Calculated properties

| compound | symmetry | system | functional | remark | result |
|---|---|---|---|---|---|
| amorphous phase of InGaZnO4 (3 K/ps quench) | - | O atom (bonded to 1 In and 2 Ga at 1.83 to 2.31 Å), defect-free, quenched sample 6 | LAK on r2SCAN geometries | such values missed their lab check; a learned potential made the glass; the sign means little, as η is near 1 | quadrupole coupling C_Q of ¹⁷O -3.88 MHz |
| (-111) face of β-ZrF4 | - | reaction Zr(NMe2)* + F* + HNMe2(g) → Zr(NMe2)2* + HF(g) at a top Zr atom (originally bonded to 6 F), 1.80 nm² cell | ωB97M-V//r2SCAN+rVV10 | not checked against measurements; a state may be metastable | reaction energy of the ligand's uptake 1.23 eV |
| the reaction TiCpCl3(g) + 4/3 NH3(g) → TiN(s) + CpH(g) + 1/6 N2(g) + 3 HCl(g) | - | - | optB88-vdW//rev-vdW-DF2 | this method missed its lab check, putting depositions too far uphill | electronic reaction energy 2.24 eV; reaction free energy with each gas at 1 bar (200 °C) 0.80 eV; reaction free energy with each gas at 1 bar (300 °C) 0.57 eV; reaction free energy with each gas at 1 bar (400 °C) 0.35 eV |
| SnZn2O4 | P4122 | Au interstitial defect (Au_i) | DFT-HSE06 | this charge state isn't settled | distance from the Au atom to its nearest neighbour, O (charge +1) 1.93 Å |
| R3m InGaZnO4 with 11.1% of the Ga atoms replaced by Pb (1.4×10²¹ cm⁻³) | - | crystal with Ga and Zn in separate layers, periodic array of neutral dopants, at the undoped r2SCAN lattice, no spin-orbit coupling | HSE06 on r2SCAN geometries | not checked against measurements | mean energy of the minority-spin Pb s level in the conduction band (above the valence band edge) 3.21 eV; bottom of the minority-spin Pb s level in the conduction band (above the valence band edge) 3.05 eV; top of the minority-spin Pb s level in the conduction band (above the valence band edge) 3.38 eV; filling of the minority-spin Pb s level in the conduction band 0.0 %; share on Pb of the minority-spin Pb s level in the conduction band 31 % |
| In-Ga-O in the amorphous phase (In:Ga at. ratio 3:1) | - | In atom (bonded to 7 O at 2.15 to 2.46 Å), defect-free, quenched sample 7 | LAK on r2SCAN geometries | such values missed their lab check, which had only other elements; a learned potential made the glass | quadrupole coupling C_Q of ¹¹⁵In 148 MHz |
| reconstructed clean monoclinic HfO2(001) after O → 2 Cl replacement at a density of 5.7 per nm² | - | recoil ejection of HfCl from the surface, kick along the outward normal to the group HfCl as a whole, which has 2 Hf-O and 3 Hf-Cl bonds to the surface and whose Hf lies 2.26 Å below the highest atom, 1.06 nm² cell at 0 K, one trajectory after a recoil of 10.42 eV, the departing fragment being the kicked atoms with any ligands that hung on them, less any that have broken away | r2SCAN molecular dynamics | may be off, as the trajectory didn't conserve energy well | magnetic moment within the departing fragment's atomic spheres (at 344.74 fs) 0.00 μB; magnetic moment within the departing fragment's atomic spheres (at 553.18 fs) 0.00 μB; magnetic moment within the departing fragment's atomic spheres (at 734.17 fs) 0.00 μB; magnetic moment within the departing fragment's atomic spheres (at 863.11 fs) 0.00 μB; magnetic moment within the departing fragment's atomic spheres (at 960.09 fs) 0.00 μB |
| a bilayer of BiTeI (Te-Bi-I from the bottom) on BiTeI (I-Bi-Te from the bottom) in AcB CaB stacking | - | sites lettered from the bottom, anions in capitals | HSE06-D3(BJ) on r2SCAN+rVV10 geometries | not checked against measurements | electrostatic potential step (vacuum above minus below) -37.0 mV |
| gaseous GaBrI | - | name: bromoiodogallium | binary-encounter-Bethe (BEB) theory on Hartree-Fock orbitals with an ωB97M-V threshold | this method missed its lab check | peak total electron-impact ionization cross section 12.1 Å² |
| freestanding (010)-oriented nonpolar Pbcn ZrO2 thin film with a thickness of 6 cation layers | - | indexed on a 5.0 × 5.6 × 5.2 Å cell, bare | one-shot HSE06 on r2SCAN+rVV10 orbitals and geometries | not checked against measurements; the Pbcn crystal isn't quite a minimum; it may have no barrier to the lower form; only metastable; the k-mesh can miss a band edge | electron affinity (from the bulk band edge, mean of both faces) -0.42 eV |
| α-cristobalite SiO2(101) with 4.9 single silanols per nm² | - | band of the scissor of CH2 bonded to C and O (3 modes per cell) at the reacting site after the step O-H* + Hf(OEt)4 → O-Hf(OEt)3* + EtOH, 1.6 nm² cell | rev-vdW-DF2 | such values missed their lab check in r2SCAN+rVV10; the product may have lower forms | harmonic wavenumber (intensity-weighted mean) 1457 cm-1 |
| alpha-Al2O3 | R-3c | Cu–Ca defect pair (Cu_i–Ca_Al), charge -1, spin 1/2, about C3 symmetry, nucleus: O with 3 Al at 1.79 to 1.88 Å and 1 Cu at 2.10 Å, 2.46 Å from the atom with the most spin, mean of 3 alike | r2SCAN on HSE06 geometries | this charge is never the stable one; the sign means little, as η is near 1 | quadrupole coupling eQVzz/h of ¹⁷O 1.99 MHz |